## MgBeSn2P2As2 (P1, #1), +3% (001) biaxial strain
HSE06 results
longest center-to-vertex distance in the Be coordination polyhedron: 2.351 Å
(001) out-of-plane strain: -2.834 %